Calculations on the reaction N-H* + GaMe3 → N-GaMe2* + CH4 (first ligand exchange) on α-cristobalite SiO2(101) with 4.9 NH2 per nm² (1.63 nm² cell) with HSE06-D3(BJ)//r2SCAN+rVV10 with a CCSD(T) cluster correction (remark: r2SCAN+rVV10 missed its lab check on barriers; the surface is metastable, as it has a lower form) yield an activation energy from the adsorbed state of 1.61 eV, a transition state energy ETS referenced to the non-interacting reactants of 0.42 eV and a reverse barrier height measured from the adsorbed product state of 1.83 eV.